First-principles data

Calculations on GaIn<sub>2</sub>Au<sub>3</sub> (Cmcm, #63) with DFT-r2SCAN yield a ρ<sub>calc</sub> of 12.27 g/cm^3, a formation energy with respect to competing phases of 33 meV atom⁻¹, a cohesive energy (E<sub>coh</sub>) of 3.21 eV atom⁻¹ and a DOS at the Fermi level of 0.29 per eV per atom.

With DFT-r2SCAN, we obtain for NbTi<sub>2</sub>C<sub>3</sub> (Immm, #71) a ρ<sub>calc</sub> of 5.91 g/cm^3, a formation energy with respect to competing phases of -4 meV atom⁻¹, a cohesive energy (E<sub>coh</sub>) of 7.34 eV atom⁻¹ and a DOS at the Fermi level of 0.27 per eV per atom.